We ran r²SCAN on H₆LiNaO₁₂Si₄ (#9) and found that its average bond length from Na to its 5 closest atoms is 2.366 Å.